Simulation summary

Calculations on the gas-phase dissociative electron attachment e⁻ + InMe(vinyl) → InMe + C2H3⁻ with ωB97M-V//ωB97X-D3(BJ) (remark: not checked against measurements) yield a reaction threshold energy from thermochemistry at 0 K of 0.76 eV.

With B2GP-PLYP-D3(BJ)//ωB97X-D3(BJ), we obtain for the gas-phase dissociative electron attachment e⁻ + GaCl3(SMe2) → GaCl2(SMe2) + Cl⁻ (remark: not checked against measurements) a reaction threshold energy from thermochemistry at 0 K of 0.90 eV.